Calculated properties

PBEsol+D3 run on Sr2AuP (Fm-3m, no. 225) finished: cell volume per atom = 25.0 Å³ per atom
PET-OMAD-S (machine-learned potential) run on Al2InP3 (P6_322, no. 182) finished: lowest zone-centre optic mode frequency (negative when imaginary) = 59.60 cm^-1